Calculated properties

We ran r2SCAN on a Ga atom (bonded to 5 O; 3.36 Å from the defect) at an O vacancy holding one H (charge -1; as H on metal; the missing O was bonded to 3 Ga and 1 Zn; nearest metals Ga at 1.6 Å, Ga at 1.7 Å, Ga at 2.3 Å, Zn at 2.6 Å and Ga at 3.4 Å) in amorphous Ga-Zn-O with Ga:Zn = 5:1 (remark: such values missed their lab check; a learned potential made the glass; metals trap two of the electrons) and found that its ⁷¹Ga quadrupolar coupling constant C_Q is -10.8 MHz and its quadrupolar asymmetry parameter η_Q is 0.32.

We ran HSE06 on r2SCAN geometries on a Ga atom (bonded to 4 O; 3.81 Å from the defect) at interstitial H (charge -1; as a hydroxyl; nearest metals Ga at 2.5 Å, In at 2.7 Å, Ga at 2.7 Å, Ga at 2.9 Å and Ga at 2.9 Å) in amorphous In-Ga oxide (In:Ga = 1:5) (remark: such values missed their lab check; a learned potential made the glass; metals trap two of the electrons, and in HSE06 such forms are almost never as stable as charge +1) and found that its ⁷¹Ga quadrupolar coupling constant C_Q is 13.6 MHz.

When a Ga atom (with a share of the trapped electrons; neighbours O at 1.86, 1.88 and 1.90 Å; nearest metal Ga at 2.43 Å; 4.04 Å from the defect) at interstitial H (charge -1; as a hydroxyl; nearest metals Ga at 2.5 Å, Ga at 2.5 Å, Ga at 2.6 Å, Ga at 3.0 Å and Ga at 3.1 Å) in amorphous Ga-Zn-O with Ga:Zn = 2:1 is calculated with r2SCAN (remark: such values missed their lab check; a learned potential made the glass; metals trap two of the electrons; includes a lasting rearrangement of the glass), the ⁷¹Ga quadrupolar coupling constant C_Q is 15.5 MHz and the quadrupolar asymmetry parameter η_Q is 0.37.

We ran HSE06 on r2SCAN geometries on a Ga atom (with a share of the trapped electrons; neighbours O at 1.85, 1.87 and 1.92 Å; nearest metal In at 2.67 Å; 1.46 Å from the defect) at an O vacancy holding one H (charge -1; as H on metal; the missing O was bonded to 1 In, 1 Ga and 1 Zn; nearest metals Ga at 1.5 Å, In at 1.8 Å, Zn at 2.3 Å, In at 3.4 Å and Ga at 3.6 Å) in a-In–Ga–Zn–O with cation ratio In:Ga:Zn = 1:4:1 (remark: such values missed their lab check; a learned potential made the glass; metals trap two of the electrons, and in HSE06 such forms are almost never as stable as charge +1) and found that its ⁷¹Ga quadrupolar coupling constant C_Q is 13.5 MHz and its quadrupolar asymmetry parameter η_Q is 0.47.